Relaxed structures from a DFT study of interstitial Ga near the interface of amorphous Al2O3 on amorphous InGaZn4O7

They can include metastable forms and reference structures, such as a clean host or a free molecule. Learned potentials proposed many of the starting structures, and made any amorphous part.

A periodic cell (Al52Ga12In11O155Zn44, charge +2, net moment 1 μB), relaxed in r2SCAN:
274
Lattice="11 0 0 0 11 0 0 0 25.5228" pbc="T T T"
Al 3.63 1.366 0.038
Zn 3.573 4.398 0.068
Zn 0.558 1.338 0.204
O 5.525 3.904 0.174
O 8.564 7.749 0.181
Al 10.686 4.577 0.376
Zn 2.244 6.974 0.407
Zn 5.093 8.636 0.403
Ga 6.647 0.496 0.531
Zn 10.512 7.898 0.473
O 7.006 9.727 0.602
In 7.556 5.804 0.682
O 3.212 8.849 0.806
Zn 8.618 2.307 1.424
O 6.003 7.194 1.439
O 2.988 5.594 1.457
O 3.953 1.883 1.699
O 10.418 1.55 1.818
O 6.874 1.355 2.138
O 7.752 3.968 2.069
O 0.88 7.591 2.111
In 7.74 8.428 2.135
O 10.849 4.457 2.164
In 5.705 3.183 2.273
Zn 4.467 6.498 2.393
Zn 1.354 5.678 2.602
O 8.679 6.573 2.567
Zn 2.382 8.869 2.639
Zn 10.671 10.867 2.722
Ga 3.056 0.944 3.025
O 9.543 9.319 2.967
O 1.662 10.669 2.986
Zn 0.325 2.75 3.178
O 4.88 4.854 3.329
Zn 10.501 7.654 3.539
In 8.946 4.793 3.638
O 3.793 7.876 3.644
O 6.957 9.56 3.675
Zn 6.316 0.585 3.845
O 2.147 2.382 3.835
O 4.39 10.947 3.804
O 5.445 2.463 4.396
Zn 5.249 8.952 4.427
O 1.944 5.44 4.468
In 3.427 3.823 4.649
Ga 8.666 9.99 4.615
O 10.292 0.152 4.75
O 10.191 3.338 4.724
Zn 5.751 5.751 4.826
O 0.976 8.403 4.867
O 9.957 6.325 5.04
Zn 1.101 10.368 4.984
Zn 2.627 7.25 5.106
O 7.568 4.999 5.279
O 7.661 0.397 5.37
O 6.378 7.383 5.564
Zn 4.29 0.532 5.67
Zn 9.414 1.562 5.844
In 0.367 4.813 5.767
Ga 8.166 6.863 5.884
O 8.948 8.658 5.873
In 6.441 3.234 6.131
O 4.647 4.656 6.084
O 2.419 0.185 6.162
O 4.98 9.722 6.217
In 10.824 8.007 6.598
O 1.839 3.542 6.671
Zn 1.46 1.636 6.866
O 3.278 7.628 6.886
Zn 6.618 10.702 6.878
O 5.409 1.405 7.062
O 8.19 2.445 7.101
Zn 5.327 8.057 7.187
Zn 2.873 9.555 7.332
O 0.576 6.17 7.444
O 10.697 1.402 7.55
O 8.668 6.822 7.737
O 0.905 9.278 7.78
Zn 4.611 5.029 7.97
O 6.197 3.955 8.208
Zn 2.305 6.795 8.304
Zn 9.693 2.83 8.427
O 6.703 9.535 8.431
Zn 4.168 1.145 8.522
Ga 1.951 3.76 8.525
O 5.571 6.668 8.523
Zn 6.916 2.203 8.639
Zn 7.263 5.568 8.638
Zn 0.076 10.8 8.593
Zn 10.242 5.75 8.882
O 3.8 10.261 8.943
O 2.548 2.073 8.972
In 8.302 8.405 9.127
O 8.782 4.482 9.177
O 3.099 5.027 9.191
O 0.335 3.934 9.362
O 9.445 10.09 9.611
O 5.638 1.374 9.909
O 8.517 2.031 10.032
Zn 5.624 10.234 9.996
O 2.449 7.462 10.073
O 10.382 7.065 10.323
Zn 5.568 7.343 10.284
O 1.066 10.928 10.306
O 7.482 7.02 10.508
Ga 8.429 0.309 10.645
In 2.73 9.523 10.623
Ga 8.346 3.754 10.822
In 2.122 1.62 10.996
O 4.724 8.777 11.139
Zn 3.369 5.105 11.194
Ga 1.011 7.144 11.153
Ga 5.409 2.453 11.345
Zn 0.269 4.231 11.275
Zn 10.647 9.828 11.277
O 7.061 10.367 11.338
O 6.601 3.879 11.375
O 3.73 3.194 11.679
O 3.432 0.207 11.834
O 9.495 4.8 11.815
Zn 8.958 6.896 11.831
O 1.152 8.774 11.997
O 9.542 0.258 12.135
O 1.486 5.58 12.143
O 0.641 2.532 12.194
O 4.766 6 12.489
O 9.388 8.644 12.656
Zn 6.523 5.206 12.798
Zn 4.978 8.316 12.918
Ga 10.098 1.735 12.975
Zn 7.876 9.782 13.015
O 5.614 1.584 13.107
O 8.542 2.721 13.246
Al 4.095 0.538 13.394
Zn 0.057 8.72 13.647
O 8.009 6.133 13.661
Zn 4.274 3.224 13.849
Zn 9.195 4.588 13.759
O 3.213 7.755 13.831
Al 1.147 5.448 14.013
Ga 3.891 6.126 14.125
O 6.494 8.477 14.116
Ga 7.063 2.207 14.229
Zn 1.438 2.46 14.243
O 2.795 4.582 14.226
O 0.156 6.896 14.214
O 3.16 1.694 14.252
O 6.139 3.971 14.376
O 10.965 4.13 14.402
O 4.295 10.062 14.395
O 10.945 1.267 14.488
O 7.238 10.882 14.609
O 1.286 9.764 14.803
Al 7.616 7.313 14.96
Al 2.872 9.023 14.99
Al 5.871 9.899 15.296
Al 0.303 0.012 15.604
O 7.838 1.952 15.924
O 4.231 5.775 15.918
O 9.067 7.855 15.862
O 1.352 5.63 15.981
Al 10.894 6.888 15.968
O 9.674 10.419 15.999
Al 8.141 0.249 16.1
Al 5.935 4.737 16.078
O 6.65 6.439 16.134
O 1.627 3.117 16.224
Al 2.956 4.345 16.219
O 4.593 3.336 16.259
Al 0.061 4.162 16.252
O 5.384 0.238 16.594
O 9.934 5.568 16.584
O 3.094 8.314 16.584
O 6.411 8.969 16.703
O 7.407 4.248 17.006
O 0.881 0.51 17.1
O 0.305 8.263 17.057
Al 9.68 9.005 17.051
Al 4.887 1.845 17.203
O 10.031 3.128 17.236
Al 3.518 6.553 17.508
Al 1.635 1.948 17.573
Al 8.043 2.665 17.571
Al 8.573 5.389 17.65
Al 6.407 7.493 17.774
O 7.75 10.974 17.809
O 3.049 4.817 17.924
Al 1.86 8.668 17.887
O 3.315 1.52 17.965
Al 6.091 10.283 18.045
O 6.236 2.407 18.26
O 5.058 6.491 18.391
O 7.77 6.661 18.555
O 2.41 7.227 18.672
O 9.489 9.447 18.734
O 1.174 2.981 18.921
O 2.256 10.052 18.856
O 8.926 1.913 18.986
Al 10.286 3.14 19.097
O 5.864 8.809 19.051
O 9.137 4.584 19.17
Al 8.979 0.165 19.283
Al 3.368 0.35 19.304
O 5.135 0.19 19.373
Al 2.539 4.226 19.521
Al 5.775 3.133 19.781
O 3.972 3.144 20.098
O 6.473 4.736 20.093
O 1.13 5.312 20.079
Al 5.202 5.958 20.098
O 0.735 8.432 20.139
Al 10.008 8.521 20.119
Al 8.163 5.653 20.227
O 10.696 0.271 20.291
Al 2.014 6.982 20.381
O 9.315 7.018 20.495
Al 1.199 10.161 20.464
O 3.568 5.609 20.625
Al 5.015 8.669 20.606
O 7.781 10.855 20.585
O 2.461 0.436 20.821
O 10.572 3.045 20.929
Al 6.136 0.386 20.959
O 3.289 8.359 21.006
O 5.916 2.114 21.2
O 5.859 7.189 21.19
Al 0.587 4.381 21.451
Al 10.756 1.456 21.693
O 9.54 9.209 21.684
O 5.295 10.002 21.683
Al 4.237 2.663 21.873
O 2.217 3.773 22.044
O 8.378 5.57 22.073
O 1.828 6.646 22.166
Al 9.033 7.312 22.236
Al 8.427 10.504 22.262
O 0.965 10.073 22.39
O 9.244 1.158 22.544
Al 3.295 5.356 22.538
Al 2.358 0.334 22.623
O 3.97 1.163 22.786
O 4.721 4.121 22.814
Al 2.969 8.091 22.787
O 1.077 1.638 22.95
O 6.84 0.343 22.981
O 10.796 4.811 22.985
O 7.63 7.973 23.016
Al 5.978 7.242 23.11
O 4.215 6.851 23.162
O 10.445 7.503 23.306
O 7.554 3.397 23.408
Al 8.964 4.585 23.377
Al 10.626 9.323 23.421
Al 5.067 10.564 23.42
O 3.264 9.854 23.515
Al 7.898 1.681 23.569
Al 0.824 6.362 23.697
Al 1.653 3.282 23.796
O 8.971 9.969 23.929
Al 6.042 4.237 24.01
O 2.281 5.101 24.102
O 5.753 8.881 24.116
O 6.539 5.9 24.219
O 1.94 7.872 24.259
Al 7.709 8.899 24.584
O 3.048 2.756 24.749
Al 2.125 9.578 25.047
O 5.057 0.42 25.096
O 0.413 3.171 25.128
O 0.302 9.545 25.131
O 9.079 4.727 25.152
O 8.007 1.478 25.288
O 2.184 0.339 25.493
O 0.344 6.145 25.457

A periodic cell (Al52Ga12In11O155Zn44, charge +3), relaxed in HSE06:
274
Lattice="11 0 0 0 11 0 0 0 25.5228" pbc="T T T"
Al 3.631 1.333 0.016
Zn 3.579 4.354 0.047
Zn 0.569 1.33 0.167
O 5.527 3.877 0.152
O 8.573 7.751 0.195
Al 10.696 4.587 0.327
Zn 2.323 6.899 0.259
Zn 10.545 7.899 0.418
Zn 5.107 8.644 0.37
Ga 6.661 0.496 0.483
In 7.575 5.835 0.636
O 7.014 9.725 0.583
O 3.21 8.799 0.756
Zn 8.634 2.324 1.37
O 3.013 5.597 1.43
O 6.042 7.205 1.431
O 3.974 1.876 1.672
O 10.442 1.576 1.819
O 7.784 4.016 2.042
O 6.891 1.373 2.087
O 10.866 4.492 2.118
O 0.846 7.617 2.111
In 7.75 8.464 2.13
In 5.747 3.204 2.225
Zn 4.476 6.533 2.358
Zn 1.358 5.732 2.536
O 8.719 6.643 2.642
Zn 2.356 8.877 2.566
Zn 10.676 10.922 2.769
Ga 3.07 0.974 3.002
O 9.527 9.383 3.008
O 1.684 10.695 3.015
Zn 0.345 2.817 3.147
O 4.926 4.891 3.29
Zn 10.464 7.68 3.51
In 8.947 4.829 3.63
O 3.801 7.916 3.614
O 6.963 9.574 3.692
O 4.404 0.012 3.827
Zn 6.335 0.634 3.811
O 2.192 2.439 3.806
O 5.535 2.529 4.339
O 1.953 5.479 4.437
Zn 5.237 9.001 4.411
In 3.465 3.896 4.544
Ga 8.668 10.01 4.644
O 10.227 3.44 4.692
O 10.305 0.181 4.809
Zn 5.802 5.741 4.82
O 0.988 8.436 4.87
Zn 1.123 10.4 4.997
O 9.96 6.384 5.113
Zn 2.646 7.303 5.077
O 7.603 5.009 5.3
O 7.679 0.444 5.362
O 6.404 7.373 5.604
Zn 4.236 0.52 5.682
In 0.391 4.875 5.74
Zn 9.419 1.545 5.948
Ga 8.188 6.891 5.917
O 8.952 8.701 5.947
O 4.62 4.676 6.039
In 6.444 3.21 6.12
O 2.391 0.213 6.236
O 4.979 9.725 6.224
In 10.851 8.038 6.572
O 1.736 3.589 6.718
Zn 6.584 10.778 6.829
O 3.293 7.659 6.881
O 5.357 1.444 7.006
Zn 1.45 1.673 6.966
O 8.21 2.508 7.155
Zn 5.341 8.056 7.183
Zn 2.883 9.584 7.395
O 0.544 6.208 7.456
O 10.683 1.419 7.649
O 8.627 6.859 7.825
O 0.891 9.293 7.795
Zn 4.603 5.112 7.919
O 6.165 3.993 8.119
Zn 2.272 6.853 8.283
O 6.767 9.658 8.395
Zn 4.177 1.284 8.527
Ga 1.914 3.837 8.548
Zn 9.717 2.863 8.573
Zn 7.285 5.5 8.561
O 5.65 6.708 8.592
Zn 7.011 2.368 8.749
Zn 0.083 10.798 8.664
Zn 10.221 5.752 8.939
O 2.511 2.132 8.953
O 3.893 10.326 8.992
O 3.086 5.111 9.143
In 8.308 8.526 9.088
O 0.333 4.029 9.439
O 8.726 4.52 9.383
O 9.482 10.127 9.77
O 5.654 1.516 9.881
Zn 5.71 10.456 9.857
O 2.562 7.662 9.991
O 8.574 2.059 10.116
O 10.493 7.109 10.326
O 1.153 10.974 10.336
Zn 5.42 7.203 10.383
In 2.859 9.634 10.698
Ga 8.543 0.388 10.84
O 7.452 7.579 10.779
In 2.143 1.7 11.021
Ga 8.388 3.709 11.106
Ga 1.155 7.243 11.074
Zn 3.413 5.051 11.21
O 7.015 10.572 11.333
Ga 5.403 2.48 11.411
O 6.573 3.931 11.374
Zn 0.362 4.412 11.394
Zn 10.793 9.96 11.39
O 4.796 8.725 11.52
O 3.698 3.169 11.566
O 3.522 0.304 11.803
Zn 9.061 6.95 11.757
O 9.561 4.948 11.891
O 1.255 8.807 12.036
O 1.707 5.752 12.098
O 4.891 6.118 12.067
O 0.679 2.66 12.155
Zn 6.853 8.89 12.154
O 9.672 0.385 12.325
O 9.51 8.696 12.701
Zn 6.507 5.263 12.825
O 8.421 2.654 12.905
Ga 4.576 7.673 13.053
O 5.63 1.632 13.155
Ga 10.166 2.094 13.187
Al 4.122 0.527 13.413
O 7.986 6.301 13.607
Zn 8.81 10.178 13.638
Zn 0.188 8.521 13.688
Zn 9.623 5.3 13.859
O 2.996 7.525 13.946
O 6.176 8.244 13.984
Zn 4.296 3.226 14.098
Al 1.97 5.997 14.076
Ga 7.091 2.453 14.152
Zn 1.572 2.65 14.187
O 2.711 4.385 14.242
O 3.176 1.62 14.291
O 0.22 6.654 14.252
O 4.212 9.969 14.342
O 0.179 1.224 14.391
O 10.495 3.729 14.415
O 6.164 4.078 14.361
O 7.244 10.555 14.646
O 1.253 9.666 14.851
Al 7.501 7.336 14.986
Al 2.846 8.965 15.034
Al 5.749 9.798 15.28
Al 0.355 0.023 15.576
O 7.757 1.882 15.791
O 8.953 7.899 15.805
O 9.652 10.431 15.846
O 4.295 5.672 16.005
O 1.8 5.959 15.982
Al 8.038 0.194 16.086
Al 10.76 3.783 16.138
Al 5.862 4.779 16.084
Al 0.208 6.697 16.088
O 4.578 3.227 16.165
Al 2.954 4.393 16.174
O 6.714 6.393 16.189
O 1.477 3.221 16.262
O 5.37 0.173 16.536
O 10.088 5.438 16.577
O 3.148 8.411 16.636
O 6.316 8.87 16.655
O 7.389 4.187 16.965
O 0.304 8.201 17.034
Al 9.696 8.973 16.953
O 0.812 0.55 17.095
Al 4.838 1.78 17.14
O 9.814 2.914 17.254
Al 3.5 6.442 17.447
Al 1.599 1.977 17.563
Al 7.952 2.583 17.555
Al 8.575 5.335 17.585
Al 6.391 7.427 17.784
O 7.714 10.947 17.778
O 3.271 1.495 17.924
O 3.047 4.689 17.942
Al 1.88 8.628 17.898
Al 6.056 10.217 18.004
O 6.169 2.353 18.209
O 5.015 6.504 18.434
O 7.777 6.591 18.529
O 2.384 7.146 18.623
O 9.502 9.441 18.647
O 2.208 10.044 18.836
O 1.075 2.928 18.934
O 5.939 8.779 19.049
O 8.783 1.882 19.074
Al 10.192 3.058 19.134
O 9.153 4.559 19.122
O 5.093 0.129 19.316
Al 8.954 0.131 19.28
Al 3.329 0.332 19.27
Al 2.505 4.169 19.519
Al 5.737 3.091 19.739
O 3.938 3.082 20.104
O 6.452 4.685 20.057
O 1.122 5.272 20.076
Al 5.184 5.913 20.096
O 0.728 8.408 20.091
Al 9.996 8.503 20.053
Al 8.162 5.625 20.169
O 10.665 0.25 20.264
Al 2.017 6.928 20.342
O 9.301 7.006 20.448
Al 1.171 10.143 20.428
O 3.558 5.556 20.632
Al 5.031 8.623 20.57
O 7.752 10.78 20.561
O 2.439 0.418 20.792
Al 6.112 0.335 20.892
O 10.524 3.014 20.957
O 3.301 8.312 20.956
O 5.903 2.059 21.152
O 5.857 7.146 21.183
Al 0.562 4.348 21.437
O 9.528 9.18 21.637
O 5.284 9.969 21.65
Al 10.746 1.413 21.685
Al 4.253 2.619 21.856
O 2.184 3.753 22.046
O 8.379 5.548 22.022
O 1.828 6.625 22.134
Al 9.024 7.298 22.183
Al 8.407 10.466 22.233
O 0.949 10.059 22.344
O 9.23 1.11 22.517
Al 3.283 5.327 22.514
Al 2.35 0.308 22.582
Al 2.971 8.064 22.732
O 3.961 1.133 22.772
O 4.714 4.077 22.809
O 1.067 1.601 22.944
O 6.831 0.314 22.969
O 10.786 4.809 22.969
O 7.634 7.93 23.009
O 4.209 6.827 23.149
Al 5.975 7.217 23.084
Al 8.956 4.582 23.34
O 10.43 7.486 23.267
O 7.559 3.38 23.389
Al 10.621 9.3 23.37
Al 5.066 10.547 23.382
Al 7.893 1.657 23.525
O 3.256 9.836 23.477
Al 0.806 6.351 23.642
Al 1.646 3.259 23.771
O 8.967 9.933 23.893
Al 6.046 4.214 23.988
O 2.291 5.092 24.093
O 5.763 8.863 24.089
O 6.533 5.877 24.21
O 1.927 7.868 24.194
Al 7.711 8.875 24.559
O 3.017 2.72 24.748
Al 2.125 9.557 24.999
O 5.059 0.394 25.077
O 0.399 3.162 25.098
O 9.081 4.745 25.122
O 0.304 9.539 25.076
O 8.021 1.472 25.248
O 0.366 6.15 25.421
O 2.191 0.301 25.52

A periodic cell (Al52Ga12In11O155Zn44, charge +3), relaxed in HSE06:
274
Lattice="11 0 0 0 11 0 0 0 25.5228" pbc="T T T"
O 2.195 0.294 0.012
Al 3.634 1.326 0.022
Zn 3.591 4.335 0.057
Zn 0.571 1.323 0.164
O 5.531 3.86 0.152
Zn 2.381 6.855 0.183
O 8.582 7.759 0.202
Al 10.701 4.588 0.319
Zn 10.56 7.898 0.422
Zn 5.113 8.65 0.366
Ga 6.665 0.497 0.485
In 7.587 5.845 0.636
O 7.016 9.726 0.586
O 3.213 8.782 0.745
Zn 8.641 2.321 1.371
O 3.019 5.598 1.425
O 6.042 7.21 1.433
O 3.979 1.867 1.681
O 10.447 1.569 1.823
O 7.789 4.012 2.036
O 6.896 1.369 2.093
O 10.869 4.491 2.11
O 0.822 7.623 2.125
In 7.746 8.467 2.135
In 5.756 3.201 2.227
Zn 4.473 6.543 2.355
Zn 1.355 5.745 2.51
Zn 2.343 8.868 2.54
O 8.707 6.637 2.636
Zn 10.664 10.919 2.781
Ga 3.071 0.968 3.008
O 9.514 9.381 3.03
O 1.685 10.689 3.018
Zn 0.352 2.818 3.14
O 4.919 4.89 3.276
Zn 10.449 7.676 3.519
In 8.952 4.824 3.619
O 3.792 7.926 3.612
O 6.954 9.574 3.701
Zn 6.343 0.649 3.827
O 2.195 2.432 3.814
O 4.406 0.02 3.854
O 5.548 2.539 4.348
O 1.949 5.476 4.422
Zn 5.214 9.036 4.402
In 3.466 3.896 4.541
O 10.232 3.441 4.684
Ga 8.655 9.998 4.666
O 10.301 0.172 4.821
Zn 5.81 5.735 4.788
O 0.972 8.44 4.881
Zn 1.127 10.401 4.99
O 9.95 6.384 5.113
Zn 2.619 7.301 5.054
O 7.603 5 5.282
O 7.673 0.437 5.378
O 6.405 7.359 5.59
Zn 4.237 0.532 5.707
In 0.391 4.873 5.729
Ga 8.182 6.856 5.934
Zn 9.408 1.534 5.956
O 4.625 4.682 6.033
O 8.935 8.697 5.985
In 6.45 3.241 6.137
O 2.387 0.202 6.247
O 4.984 9.717 6.255
In 10.845 8.044 6.58
O 1.743 3.59 6.714
O 3.254 7.645 6.868
Zn 6.575 10.802 6.863
O 5.344 1.47 7.025
Zn 1.448 1.678 6.952
Zn 5.269 7.981 7.102
O 8.206 2.516 7.156
O 0.527 6.202 7.446
Zn 2.9 9.583 7.403
O 10.685 1.41 7.642
O 8.594 6.833 7.827
O 0.923 9.239 7.845
Zn 4.585 5.094 7.914
O 6.17 4.034 8.15
Zn 2.225 6.85 8.276
Ga 1.911 3.827 8.547
O 6.834 9.845 8.497
Zn 4.191 1.265 8.561
Zn 9.702 2.867 8.561
O 5.565 6.753 8.602
Zn 0.105 10.787 8.641
Zn 6.989 2.393 8.756
Zn 7.217 5.58 8.755
Zn 10.198 5.737 8.926
O 2.525 2.131 8.961
In 8.276 8.535 9.021
O 3.9 10.312 9.018
O 3.068 5.114 9.152
O 0.317 4.002 9.418
O 8.707 4.527 9.403
O 9.513 10.096 9.718
O 5.673 1.488 9.926
O 2.715 7.638 10.008
Zn 5.711 10.458 9.971
O 8.546 2.062 10.086
Zn 4.802 7.248 10.24
O 10.632 7.05 10.303
O 1.145 10.989 10.335
Ga 8.563 0.368 10.732
O 7.563 7.454 10.662
In 2.827 9.69 10.716
In 2.135 1.713 11.027
Ga 8.387 3.707 11.118
Ga 1.252 7.222 11.091
Zn 3.411 4.986 11.291
Ga 5.422 2.473 11.442
O 6.567 3.937 11.376
Zn 0.353 4.422 11.371
Zn 10.784 9.934 11.373
O 7.128 10.487 11.448
O 4.79 8.758 11.518
O 3.709 3.135 11.581
Zn 9.152 6.955 11.695
O 3.528 0.326 11.816
O 9.569 4.95 11.889
O 4.848 6.147 12.049
Zn 6.825 8.656 11.968
O 1.284 8.803 12.012
O 1.729 5.73 12.11
O 9.687 0.417 12.233
O 0.686 2.679 12.152
O 9.515 8.722 12.641
Zn 6.5 5.309 12.79
O 8.423 2.657 12.896
Ga 4.584 7.691 13.076
O 5.646 1.625 13.173
Ga 10.168 2.08 13.165
Zn 8.516 10.229 13.291
Al 4.127 0.533 13.431
O 7.989 6.312 13.595
Zn 0.132 8.561 13.69
Zn 9.618 5.304 13.852
O 2.991 7.532 13.942
O 6.189 8.234 13.958
Zn 4.302 3.231 14.119
Al 1.964 6.006 14.085
Ga 7.103 2.481 14.161
Zn 1.567 2.651 14.197
O 2.718 4.394 14.24
O 0.214 6.676 14.227
O 3.18 1.628 14.303
O 6.165 4.101 14.341
O 4.214 9.962 14.336
O 0.175 1.217 14.374
O 10.497 3.731 14.407
O 7.255 10.548 14.647
O 1.247 9.663 14.833
Al 7.522 7.344 14.981
Al 2.837 8.966 15.032
Al 5.757 9.804 15.274
Al 0.348 0.019 15.568
O 7.771 1.874 15.78
O 8.993 7.87 15.813
O 9.687 10.431 15.925
O 4.296 5.687 16.002
O 1.777 5.964 15.968
Al 8.091 0.181 16.062
Al 10.76 3.787 16.131
Al 5.867 4.79 16.075
Al 0.177 6.714 16.068
O 4.593 3.24 16.166
Al 2.947 4.414 16.168
O 6.729 6.397 16.185
O 1.481 3.234 16.256
O 5.356 0.17 16.531
O 10.084 5.433 16.569
O 3.153 8.411 16.631
O 6.332 8.87 16.642
O 7.393 4.18 16.953
O 0.315 8.197 17.044
Al 9.709 8.969 16.966
O 0.875 0.552 17.063
Al 4.847 1.784 17.136
O 9.824 2.904 17.247
Al 7.958 2.571 17.546
Al 3.515 6.455 17.451
Al 1.617 1.988 17.552
Al 8.573 5.335 17.575
Al 6.403 7.432 17.78
O 7.715 10.96 17.761
O 3.287 1.514 17.932
O 3.051 4.703 17.936
Al 1.886 8.63 17.894
Al 6.064 10.224 17.99
O 6.176 2.352 18.207
O 5.03 6.506 18.434
O 7.784 6.589 18.529
O 2.401 7.155 18.627
O 9.492 9.433 18.659
O 2.213 10.044 18.836
O 1.084 2.932 18.926
O 5.946 8.785 19.039
O 8.79 1.881 19.071
Al 10.198 3.056 19.125
O 9.159 4.557 19.113
O 5.097 0.128 19.311
Al 8.951 0.128 19.268
Al 3.333 0.335 19.263
Al 2.51 4.171 19.508
Al 5.743 3.094 19.735
O 3.944 3.093 20.105
O 6.459 4.687 20.057
O 1.132 5.272 20.075
Al 5.193 5.917 20.097
O 0.733 8.407 20.096
Al 10.002 8.501 20.059
Al 8.172 5.622 20.163
O 10.67 0.248 20.261
Al 2.025 6.93 20.341
Al 1.177 10.144 20.424
O 9.309 7.002 20.451
O 3.568 5.563 20.635
Al 5.038 8.63 20.564
O 7.755 10.784 20.559
O 2.445 0.421 20.788
Al 6.114 0.338 20.878
O 10.534 3.014 20.952
O 3.308 8.317 20.955
O 5.907 2.061 21.148
O 5.861 7.153 21.185
Al 0.571 4.347 21.433
O 9.527 9.18 21.641
O 5.291 9.974 21.647
Al 10.751 1.412 21.68
Al 4.261 2.623 21.854
O 8.379 5.546 22.021
O 2.189 3.757 22.055
O 1.833 6.623 22.133
Al 9.024 7.296 22.183
Al 8.41 10.472 22.23
O 0.954 10.06 22.343
O 9.236 1.113 22.517
Al 3.29 5.329 22.514
Al 2.357 0.31 22.577
Al 2.975 8.071 22.725
O 3.966 1.138 22.772
O 4.719 4.078 22.813
O 1.072 1.601 22.943
O 6.836 0.318 22.974
O 10.792 4.81 22.966
O 7.638 7.923 23.019
Al 5.977 7.22 23.087
O 4.21 6.834 23.156
Al 8.96 4.582 23.337
O 10.429 7.487 23.267
O 7.564 3.38 23.393
Al 10.622 9.302 23.367
Al 5.074 10.554 23.378
Al 7.9 1.657 23.528
O 3.261 9.841 23.477
Al 0.799 6.354 23.632
Al 1.65 3.254 23.772
O 8.969 9.937 23.892
Al 6.051 4.212 23.991
O 2.305 5.098 24.102
O 5.769 8.869 24.087
O 6.529 5.877 24.219
O 1.921 7.877 24.18
Al 7.717 8.878 24.561
O 3.013 2.712 24.758
Al 2.126 9.554 24.996
O 5.063 0.394 25.08
O 0.399 3.158 25.095
O 9.086 4.752 25.117
O 0.306 9.543 25.075
O 8.026 1.472 25.252
O 0.378 6.15 25.418
